Computed values

crystal & space group & functional & result \\
\hline
SrGeSeO$_{6}$ & P312, No. 149 & DFT-r2SCAN & one-dimensional r.m.s. amplitude of vibration of strontium atoms at 0 K 0.041 Å; one-dimensional r.m.s. amplitude of vibration of germanium atoms at 0 K 0.034 Å; one-dimensional r.m.s. amplitude of vibration of selenium atoms at 0 K 0.032 Å; one-dimensional r.m.s. amplitude of vibration of oxygen atoms at 0 K 0.053 Å \\
Ba$_{6}$PtTi$_{5}$O$_{18}$ & P3m1, No. 156 & DFT-r2SCAN & one-dimensional r.m.s. amplitude of vibration of barium atoms at 0 K 0.036 Å; one-dimensional r.m.s. amplitude of vibration of platinum atoms at 0 K 0.025 Å; one-dimensional r.m.s. amplitude of vibration of titanium atoms at 0 K 0.039 Å; one-dimensional r.m.s. amplitude of vibration of oxygen atoms at 0 K 0.057 Å \\
Mn$_{4}$SiO$_{7}$ & P6$_{3}$, No. 173 & r²SCAN+U & one-dimensional r.m.s. amplitude of vibration of manganese atoms at 0 K 0.042 Å; one-dimensional r.m.s. amplitude of vibration of silicon atoms at 0 K 0.042 Å; one-dimensional r.m.s. amplitude of vibration of oxygen atoms at 0 K 0.056 Å \\
In$_{2}$SnO$_{5}$ & Cmcm, No. 63 & DFT-r2SCAN & one-dimensional r.m.s. amplitude of vibration of indium atoms at 0 K 0.033 Å; one-dimensional r.m.s. amplitude of vibration of tin atoms at 0 K 0.030 Å; one-dimensional r.m.s. amplitude of vibration of oxygen atoms at 0 K 0.058 Å \\